Computed values

PET-OMat-S (machine-learned potential) run on Ir4Co8NiPt (C2) finished: polycrystalline shear modulus in the Voigt-Reuss-Hill approximation = 115.6 GPa, Young's modulus E in the Hill approximation = 276.1 GPa, maximum phonon frequency at Γ (simulation cell) = 252.7 cm^-1, enthalpy of mixing ΔH_mix from the Imm2 end members Ir₂Co₄Pt and Ir₂Co₄Ni = -3.299 meV/atom, VRH Poisson's ratio = 0.194, isotropic aggregate VP = 4.590 km/s
PET-OMat-S (machine-learned potential) run on ZnFe₄Hf₅ (P4/mmm) finished: polycrystalline shear modulus in the Voigt-Reuss-Hill approximation = 68.68 GPa, Young's modulus E in the Hill approximation = 177.8 GPa, elastic stiffness constant C11 = 264.3 GPa, elastic stiffness constant C12 = 84.83 GPa, elastic stiffness constant C13 = 93.23 GPa, elastic stiffness constant C33 = 226.5 GPa
PET-OMAD-S (machine-learned potential) run on InGaNAs (Pmc21) finished: polycrystalline shear modulus in the Voigt-Reuss-Hill approximation = 40.07 GPa, Young's modulus E in the Hill approximation = 105.1 GPa, VRH Poisson's ratio = 0.311, Vickers hardness HV from an empirical formula = 6.051 GPa, isotropic aggregate VP = 4.892 km/s, transverse elastic wave velocity in the polycrystal = 2.563 km/s
PET-OMAD-S (machine-learned potential) run on ZnLi₃Ru₂Zr₆ (I4mm) finished: polycrystalline shear modulus in the Voigt-Reuss-Hill approximation = 34.32 GPa, Young's modulus E in the Hill approximation = 91.46 GPa, maximum phonon frequency at Γ (simulation cell) = 403.5 cm^-1, enthalpy of mixing ΔH_mix from the P4/mmm end members Zr₃RuZn₂ and Zr₃RuLi₂ = -17.45 meV/atom, VRH Poisson's ratio = 0.333, isotropic aggregate VP = 4.564 km/s
MACE-MPA-0 (machine-learned potential) run on Hf2Cu2Ga (P4/mbm) finished: polycrystalline shear modulus in the Voigt-Reuss-Hill approximation = 42.32 GPa, Young's modulus E in the Hill approximation = 113.0 GPa, elastic stiffness constant C11 = 171.9 GPa, elastic stiffness constant C12 = 67.37 GPa, elastic stiffness constant C13 = 101.9 GPa, elastic stiffness constant C33 = 142.2 GPa
PET-OMat-S (machine-learned potential) run on Zr4Nb4Ni (I4/mmm) finished: polycrystalline shear modulus in the Voigt-Reuss-Hill approximation = 9.10 GPa, Young's modulus E in the Hill approximation = 26.60 GPa, elastic stiffness constant C11 = 151.3 GPa, elastic stiffness constant C12 = 105.5 GPa, elastic stiffness constant C13 = 103.3 GPa, elastic stiffness constant C33 = 128.7 GPa
r2SCAN+D3(BJ) run on HfZrH4S4 (C2/m) finished: polycrystalline shear modulus in the Voigt-Reuss-Hill approximation = 13.96 GPa, Young's modulus E in the Hill approximation = 33.62 GPa, VRH Poisson's ratio = 0.204
DFT-PBEsol run on Bi₂S₂Se (Immm) finished: polycrystalline shear modulus in the Voigt-Reuss-Hill approximation = 13.34 GPa, Young's modulus E in the Hill approximation = 36.01 GPa, VRH Poisson's ratio = 0.349, isotropic aggregate VP = 3.016 km/s, transverse elastic wave velocity in the polycrystal = 1.451 km/s, Debye temperature from elastic constants = 157.4 K
PET-MAD-S 1.6 (machine-learned potential) run on Sn₂Zn₂P₃Sb (C2) finished: polycrystalline shear modulus in the Voigt-Reuss-Hill approximation = 34.36 GPa, Young's modulus E in the Hill approximation = 86.77 GPa, VRH Poisson's ratio = 0.263
DFT-PBEsol run on AuYO (P4/nmm) finished: polycrystalline shear modulus in the Voigt-Reuss-Hill approximation = 32.79 GPa, Young's modulus E in the Hill approximation = 88.56 GPa, elastic stiffness constant C11 = 157.0 GPa, elastic stiffness constant C12 = 84.34 GPa, elastic stiffness constant C13 = 69.00 GPa, elastic stiffness constant C33 = 134.6 GPa
PET-OMat-S (machine-learned potential) run on In₂ZnSc (Cmcm) finished: polycrystalline shear modulus in the Voigt-Reuss-Hill approximation = 21.85 GPa, Young's modulus E in the Hill approximation = 58.25 GPa, VRH Poisson's ratio = 0.333, isotropic aggregate VP = 3.618 km/s, transverse elastic wave velocity in the polycrystal = 1.810 km/s, Debye temperature from elastic constants = 218.5 K
EAM (force field) run on Cu₄Pd₅W (P4/mmm) (remark: doubtful: it relaxed to a cell whose proportions differ from the given one's by over 8%) finished: polycrystalline shear modulus in the Voigt-Reuss-Hill approximation = 40.62 GPa, Young's modulus E in the Hill approximation = 111.9 GPa, elastic stiffness constant C11 = 221.1 GPa, elastic stiffness constant C12 = 95.91 GPa, elastic stiffness constant C13 = 141.2 GPa, elastic stiffness constant C33 = 177.7 GPa
PET-OMat-S (machine-learned potential) run on Cu₃ZnMg₂Sr₂Si₄ (Cm) finished: polycrystalline shear modulus in the Voigt-Reuss-Hill approximation = 38.59 GPa, Young's modulus E in the Hill approximation = 96.66 GPa, maximum phonon frequency at Γ (simulation cell) = 304.8 cm^-1, enthalpy of mixing ΔH_mix from the P3̄m1 end members SrMgZn₂Si₂ and SrMgCu₂Si₂ = 3.008 meV/atom, VRH Poisson's ratio = 0.253, isotropic aggregate VP = 5.182 km/s
MACE-MPA-0 (machine-learned potential) run on Al₇Zn₂ (P3̄1m) finished: polycrystalline shear modulus in the Voigt-Reuss-Hill approximation = 20.36 GPa, Young's modulus E in the Hill approximation = 56.06 GPa, elastic stiffness constant C11 = 101.6 GPa, elastic stiffness constant C12 = 60.56 GPa, elastic stiffness constant C13 = 64.69 GPa, elastic stiffness constant C33 = 99.52 GPa
N12 run on ZnCaSi₂N₄ (I4̄) finished: polycrystalline shear modulus in the Voigt-Reuss-Hill approximation = 79.76 GPa, Young's modulus E in the Hill approximation = 206.3 GPa, elastic stiffness constant C11 = 327.1 GPa, elastic stiffness constant C12 = 98.54 GPa, elastic stiffness constant C13 = 145.3 GPa, elastic stiffness constant C33 = 157.3 GPa
PET-OMat-S (machine-learned potential) run on Sn3Ge3S4Te2 (Cm) finished: polycrystalline shear modulus in the Voigt-Reuss-Hill approximation = 15.29 GPa, Young's modulus E in the Hill approximation = 37.88 GPa, maximum phonon frequency at Γ (simulation cell) = 278.2 cm^-1, VRH Poisson's ratio = 0.239, isotropic aggregate VP = 2.975 km/s, transverse elastic wave velocity in the polycrystal = 1.742 km/s